{"formula": "MgVO3", "sg": "Cmcm", "case": "Se substituting for O (2-fold site), 1 in 18", "xc": "PBEsol", "total spin magnetic moment of the cell [Bohr magnetons]": 6, "max. atomic spin moment m_s [Bohr magnetons]": 0.978}
{"formula": "hexagonal gallium(II) telluride", "sg": "P6_3/mmc", "case": "substitutional Pb on the Te site, 1 in 16", "xc": "r2SCAN+rVV10", "remark": "doubtful", "ΔE_sub [eV]": 2.29}